{"compound": "GeInSbTe₄", "system": "freestanding sheet", "method": "HSE06@PBE", "remark": "doubtful", "EA [eV]": 4.7}
{"compound": "ZrSSe", "system": "freestanding sheet, +3% in-plane biaxial strain", "method": "optB88-vdW", "remark": "doubtful", "EA [eV]": 5.2}
{"compound": "InS", "system": "freestanding sheet", "method": "GGA-PBEsol", "EA [eV]": 4.5}
{"compound": "HfS2", "system": "sheet, +4% uniaxial strain along a shortest lattice vector, other dimensions held", "method": "DFT-LDA", "EA [eV]": 5.5}
{"compound": "H₂CdO₂", "system": "freestanding sheet, +2% in-plane biaxial strain", "method": "GGA-PBEsol", "EA [eV]": 2.2}
{"compound": "Bi3GaSe3Te3", "system": "sheet", "method": "r²SCAN", "remark": "doubtful", "EA [eV]": 5.0}
{"compound": "HfSe₂", "system": "freestanding sheet", "method": "GGA-PBE", "EA [eV]": 4.9}
{"compound": "Bi₂Se₂Te", "system": "freestanding sheet", "method": "GGA-PBEsol", "EA [eV]": 4.9}
{"compound": "SnBiSbTe4", "system": "sheet, +1% uniaxial strain in its plane, at right angles to a shortest lattice vector", "method": "LAK", "remark": "doubtful", "EA [eV]": 4.2}
{"compound": "BiSb₃Te₆", "system": "freestanding sheet, +3% in-plane biaxial strain", "method": "GGA-PBE", "EA [eV]": 4.7}
{"compound": "Al₄N₃Cl₃", "system": "freestanding sheet", "method": "GGA-PBE", "remark": "doubtful", "EA [eV]": 3.5}
{"compound": "SnSb₂Te₄", "system": "freestanding sheet, +2.4% in-plane biaxial strain", "method": "HSE", "EA [eV]": 4.6}
{"compound": "Mo₃SSe₃Te₂", "system": "freestanding sheet, +0.5% in-plane biaxial strain", "method": "HSE06@PBE", "remark": "doubtful", "EA [eV]": 3.5}
{"compound": "ordered In₀.₇₅Ga₀.₂₅Se₀.₇₅S₀.₂₅", "system": "freestanding sheet, +1.5% in-plane biaxial strain", "method": "r²SCAN", "EA [eV]": 4.6}
{"compound": "Sb4S3SeTe2", "system": "sheet, +1.2% uniaxial strain in its plane, at right angles to a shortest lattice vector", "method": "GGA-PBEsol", "remark": "doubtful", "EA [eV]": 4.6}
{"compound": "Hf₂ZrSe₆", "system": "freestanding sheet, +1.5% in-plane biaxial strain", "method": "GGA-PBE", "EA [eV]": 5.0}